DFT results

Q: What does vdW-DF3-opt2 give for MgCd4SeS4 (I-4)?
A: The mixing energy relative to MgCd4S5 and MgCd4Se5 in the I-4 structure is -2.848 meV/atom.

Q: What does r2SCAN+D4 give for MgCd4Se4S (P1) (remark: doubtful: it includes the strain energy of another functional's geometry)?
A: The mixing energy relative to MgCd4S5 and MgCd4Se5 in the I-4 structure is 0.65 meV/atom.